Compound; System; Functional; Remark; Result
bare Cu(111); "dicarbonyl(cyclopentadienyl)cobalt adsorbed on a full inhibitor layer of aniline (bound by aniline → C6H6N* + ½ H2; 5.4 per nm²), 1.48 nm² cell, gas at 10 Pa"; transition-state theory on r²SCAN+rVV10; "not checked against measurements; with estimated vibrations"; lg θeq for molecular adsorption at 250 °C, with no reactions considered -10.0
amorphous HfO2 surface with an OH density of 6.7 nm⁻²; "tetrakis(dimethylamido)hafnium adsorbed on a full inhibitor layer of 1-octanethiol (bound by OctSH + OH* → C8H17S* + H2O; 4.2 per nm²), 1.19 nm² supercell, gas pressure 10 Pa"; transition-state theory on rev-vdW-DF2//r²SCAN+rVV10; "not checked against measurements; one patch of a glass that a learned potential made; with estimated vibrations"; lg θeq for molecular adsorption at 250 °C, with no reactions considered -10.5
amorphous SiO2 surface with an OH density of 4.1 nm⁻²; "bis(hexafluoroacetylacetonato)copper adsorbed on a full inhibitor layer of (dimethylamino)trimethylsilane (bound by SiMe3(NMe2) + H* → SiC3H9* + C2H7N; 2.8 per nm²), less one molecule per cell,, 1.45 nm² supercell, gas pressure 10 Pa"; transition-state theory on optB88-vdW//r²SCAN+rVV10; "not checked against measurements; one patch of a glass that a learned potential made; the slab has a lower form; with estimated vibrations"; lg θeq for molecular adsorption at 250 °C, with no reactions considered -3.0
clean W(110) surface; "tricarbonyl(trimethylenemethane)ruthenium adsorbed on a full inhibitor layer of butanethiol (bound by BuSH → C4H9S* + ½ H2; 6.1 per nm²), 1.48 nm² supercell, gas pressure 10 Pa"; transition-state theory on r²SCAN+rVV10; "not checked against measurements; with estimated vibrations"; lg θeq for molecular adsorption at 250 °C, with no reactions considered -11.3
(0001)-oriented Ru with a (2×2) superstructure of hcp-bound O (one O per four surface Ru atoms); "bis(ethylcyclopentadienyl)ruthenium adsorbed on a full inhibitor layer of aniline (bound by aniline → C6H6N* + ½ H2; 4.0 per nm²), 1.76 nm² supercell, gas pressure 10 Pa"; transition-state theory on r²SCAN+rVV10; "not checked against measurements; with estimated vibrations"; lg θeq for molecular adsorption at 250 °C, with no reactions considered -8.3
disordered RuO2 layer on Ru(0001), with 3.8 OH per nm² (a model of ruthenium's native oxide), carrying the product of WF6 → WF5* + F* (with further changes of bonds); H2 adsorbed, 1.57 nm² supercell, gas pressure 10 Pa; transition-state theory on optB88-vdW//r²SCAN+rVV10; "not checked against measurements; its electronic state is in doubt; one patch of a glass that a learned potential made; the precursor's own reaction is doubtful"; lg θeq for molecular adsorption at 250 °C, with no reactions considered -7.8
TiN(111), with a full layer of O in the places of the next N, and H on one O in three, carrying the product of O-H* + MoOCl4 → O-MoOCl3* + HCl; H2 adsorbed, 0.93 nm² cell, gas at 10 Pa; transition-state theory on rev-vdW-DF2//r²SCAN+rVV10; "not checked against measurements; the precursor's own reaction is doubtful"; lg θeq for molecular adsorption at 250 °C, with no reactions considered -7.6
clean Mo(110) surface; (2,4-dimethylpentadienyl)(ethylcyclopentadienyl)ruthenium adsorbed, 1.12 nm² supercell, gas pressure 10 Pa; transition-state theory on optB88-vdW//r²SCAN+rVV10; "not checked against measurements; crowded by its periodic images; the adsorbed molecule has a nearly broken bond"; lg θeq for molecular adsorption at 250 °C, with no reactions considered 0.0
hydroxylated wz-ZnO(0001) slab with a bridging OH surface density of 5.6 nm⁻²; "MoO2Cl2 adsorbed on a full inhibitor layer of aniline (bound by aniline + OH* → C6H6N* + H2O; 4.9 per nm²), 1.44 nm² supercell, gas pressure 10 Pa"; transition-state theory on r²SCAN+rVV10; "not checked against measurements; the polar slab has an unscreened field; with estimated vibrations"; lg θeq for molecular adsorption at 400 °C, with no reactions considered -10.5
Si(100)(2×1) saturated with one OH/H pair per dimer (all OH on one side of the row); "HfCl4 adsorbed on a full inhibitor layer of (dimethylamino)trimethylsilane (bound by SiMe3(NMe2) + H* → SiC3H9* + C2H7N; 3.4 per nm²), 1.18 nm² supercell, gas pressure 10 Pa"; transition-state theory on optB88-vdW//r²SCAN+rVV10; "not checked against measurements; with estimated vibrations"; lg θeq for molecular adsorption at 250 °C, with no reactions considered -9.3
OH-terminated wz-CoO(0001), 5.7 bridge-bonded OH per nm², a model for cobalt's native oxide; (1,3-cyclohexadiene)(p-cymene)ruthenium adsorbed, 1.40 nm² supercell, gas pressure 10 Pa; transition-state theory on r²SCAN+rVV10; not checked against measurements; lg θeq for molecular adsorption at 250 °C, with no reactions considered -3.4
amorphous Si3N4 with 4.3 NH2 and 4.3 NH per nm²; "tricarbonyl(trimethylenemethane)ruthenium adsorbed on a full inhibitor layer of phenol (bound by phenol → C6H5O* + H*; 1.7 per nm²), 1.16 nm² cell, gas at 10 Pa"; transition-state theory on optB88-vdW//r²SCAN+rVV10; "not checked against measurements; one patch of a glass that a learned potential made; the slab has a lower form; with estimated vibrations"; lg θeq for molecular adsorption at 250 °C, with no reactions considered -5.3